| crystal | space group | system | theory | remark | result |
|---|---|---|---|---|---|
| Ca2FeRu3Si2P2 | #45 | - | r²SCAN | - | formation energy -0.81 eV per atom |
| Ta4FeZn | #123 | - | LDA | - | density of states within about 0.2 eV of the Fermi level 0.955 states/eV per atom |
| LaAuZnSb2 | #156 | - | r²SCAN | - | volume 27.9 Å³ per atom |
| Zn5CdGeO8 | Immm | on the lattice of Zn5CdSnO8 | GGA-PBEsol | - | onset of strong absorption (10 per μm) 2.914 eV; reflectance at 589 nm 18.60 %; refractive index at 589 nm 2.509; extinction coefficient at 589 nm 0.131; refractive index at 193 nm 2.325; extinction coefficient at 193 nm 0.791 |
| ordered ZnS0.5Se0.5 | #8 | - | MACE-MPA-0 (machine-learned potential) | - | volume 22.0 Å³ per atom |
| TaPtSSe3 | #156 | - | rVV10 | - | elastic constant C33 39.31 GPa; elastic constant C44 12.86 GPa; Poisson's ratio (Hill average) 0.273 |
| Sr2ZrPbO6 | #146 | - | r²SCAN | doubtful | mean electron effective mass 0.47 electron masses |
| Cu6Si | #166 | - | LDA | - | volume 11.1 Å³ per atom |
| Tl3Ga5C6 | #6 | - | r²SCAN | - | density of states within about 0.4 eV of the Fermi level 0.144 states/eV per atom |
| Ga3Al5P7As | #160 | - | M06-SX | - | calculated band gap 2.15 eV |
| Fe12Ga2SiGe | I4/mmm | spins ferromagnetic | GGA-PBEsol | - | lattice constant a 5.653 Å; lattice constant c 11.31 Å; density 8.366 g/cm³; mean distance to the nearest neighbour 2.422 Å |
| C14H12N2S4 | #2 | at 2 GPa | HSE06+D3 | doubtful | mean electron effective mass 1.89 electron masses |
| Hf2TaSe3Te3 | P3m1 | - | r²SCAN | - | density of states within about 0.2 eV of the Fermi level 0.397 states/eV per atom |
| Li2TlNbO4 | #121 | - | GGA-PBEsol | - | lowest optical phonon at the zone centre (negative if imaginary) 86.93 cm⁻¹; mean electronic relative permittivity 4.482; long-wavelength refractive index (mean over directions) 2.117; birefringence (extraordinary less ordinary index) 0.003 |
| NaCl-type RaO | - | - | GGA-PBEsol | - | volume 22.8 Å³ per atom |
| Ca3HfMn2O9 | #164 | on the lattice of Sr3HfMn2O9 | GGA-PBEsol | doubtful | mean electron effective mass 1.07 electron masses |
| HfZrNi2Au | #65 | -1% biaxial strain in the (001) plane | PET-OMat-S (machine-learned potential) | - | volume 16.2 Å³ per atom |
| Hg6S4SeTe | #156 | - | PET-OMat-S (machine-learned potential) | - | bulk modulus 43 GPa |
| Yb4SiSe3 | #47 | - | r²SCAN | - | density 8.034 g/cm³; mean distance to the nearest neighbour 2.895 Å |
| NaCaP | #216 | - | N12 | without LO-TO splitting | highest zone-center phonon frequency 231 cm⁻¹ |
| C8H20Cl4Se2Sn | #14 | at 0.5 GPa | DD-RSH-CAM | - | calculated smallest direct gap 5.409 eV |
| KNaCdSnS4 | #82 | - | DD-RSH-CAM | - | calculated smallest direct gap 3.791 eV |
| CaSn2Se3 | #164 | - | HSE06 | - | calculated band gap 0.78 eV |
| Ga3AsTe3 | #160 | at 1.5 GPa | GGA-PBEsol | - | change in volume -5.526 % |
| CdFe2O4 | #74 | - | vdW-DF-cx | - | largest spin moment on one atom 3.745 μB |
| Mg2CdO3 | #10 | - | r²SCAN | - | calculated smallest direct gap 2.306 eV |
| As4Se2S3 | #15 | -2.4% uniaxial strain along [100] | rev-vdW-DF2 | doubtful | extinction coefficient at 589 nm 1.660 |
| SbH3 | Ama2 | - | HSE06+D3(BJ) | - | calculated smallest direct gap 4.087 eV |
| VFe2Pt2 | #12 | - | PET-OMat-S (machine-learned potential) | - | shear modulus (Hill average) 62.91 GPa; Young's modulus (Hill average) 166.1 GPa; Poisson's ratio (Hill average) 0.320; longitudinal speed of sound in a polycrystal 4.196 km/s; transverse speed of sound in a polycrystal 2.159 km/s; elastic Debye temperature 301.6 K |
| Co6PdNi | #25 | - | MACE-MPA-0 (machine-learned potential) | without LO-TO splitting | highest zone-center phonon frequency 281 cm⁻¹ |
| Cs2IrF6 | #225 | +3% biaxial strain in the (111) plane, other dimensions held | vdW-DF-C09 | - | calculated band gap 0.00 eV |
| MnSTe | #187 | - | rev-vdW-DF2 | not the ground state; doubtful: it relaxed to a cell whose proportions differ from the given one's by over 8% | net magnetic moment 0.40 μB per atom |